First-principles data

## gaseous bis(tert-butylimido)bis(dimethylamido)tungsten (W(NtBu)2(NMe2)2), C atom (bonded to N and 3 C; one of 2 alike), free molecule
r2SCAN+rVV10 results
bond length C-N: 1.44 Å
bond length C-C: 1.53 Å

## gas-phase dissociation Sn(OH)(OiPr)⁻ → Sn(OH) + OiPr⁻
ωB97M-V//ωB97X-D3(BJ) results
remark: not checked against measurements
dissociation energy at 0 K: 2.46 eV